At the MACE-MPA-0 (machine-learned potential) level, C15 NbCr2 (space group Fd-3m) (+0.5% biaxial strain in the (001) plane) (remark: without LO-TO splitting) shows a highest optical phonon frequency at Γ of 300 cm⁻¹.

At the r²SCAN level, MnP-type PdSi (space group Pnma) (-3.6% biaxial strain in the (100) plane) (remark: without LO-TO splitting) shows a highest optical phonon frequency at Γ of 394 cm⁻¹.

At the PET-OMat-S (machine-learned potential) level, GaAl2BSb4 (space group R3m, #160) (remark: without LO-TO splitting) shows a highest optical phonon frequency at Γ of 531 cm⁻¹.

According to PBEsol, ScRbO2 (space group P63/mmc, #194) (remark: without LO-TO splitting) has a highest optical phonon frequency at Γ of 589 cm⁻¹.

According to PET-OMat-S (machine-learned potential), K2AlTlI6 (space group R3, #146) (remark: without LO-TO splitting) has a highest optical phonon frequency at Γ of 207 cm⁻¹.

At the PBEsol level, SrNb2O6 (space group C2/m, #12) (remark: without LO-TO splitting) shows a highest optical phonon frequency at Γ of 843 cm⁻¹.

According to PET-OMat-S (machine-learned potential), CuZnBi (space group F-43m) (on the lattice of CuSnBi) (remark: without LO-TO splitting) has a highest optical phonon frequency at Γ of 85 cm⁻¹.

According to PBEsol, InAlAsSb (space group Pmm2, #25) (under uniaxial strain of -1.2% in the [010] direction) (remark: without LO-TO splitting) has a highest optical phonon frequency at Γ of 335 cm⁻¹.

At the PBEsol level, BeZn3S2Se2 (space group Amm2, #38) (remark: without LO-TO splitting) shows a highest optical phonon frequency at Γ of 491 cm⁻¹.

At the r²SCAN level, Pb4SSe2Te (space group R3m, #160) (remark: without LO-TO splitting) shows a highest optical phonon frequency at Γ of 198 cm⁻¹.

According to HISS, TaAlPt4 (space group F-43m, #216) (remark: without LO-TO splitting) has a highest optical phonon frequency at Γ of 315 cm⁻¹.

At the HSE06 level, CaRhZn2 (space group R3m, #160) (remark: without LO-TO splitting) shows a highest optical phonon frequency at Γ of 229 cm⁻¹.

According to PBEsol, KLa2FeO6 (space group R-3, #148) (remark: without LO-TO splitting) has a highest optical phonon frequency at Γ of 651 cm⁻¹.

According to HSE06, TaWSi2C4 (space group P3m1, #156) (remark: without LO-TO splitting) has a highest optical phonon frequency at Γ of 843 cm⁻¹.

According to PBEsol, SrMg2Ti2O7 (space group Imm2, #44) (under an applied pressure of 12 GPa) (remark: without LO-TO splitting) has a highest optical phonon frequency at Γ of 845 cm⁻¹.

At the PET-OMAD-S (machine-learned potential) level, Na4H2ClBr (space group P2/m, #10) (under an applied pressure of 6 GPa) (remark: without LO-TO splitting) shows a highest optical phonon frequency at Γ of 802 cm⁻¹.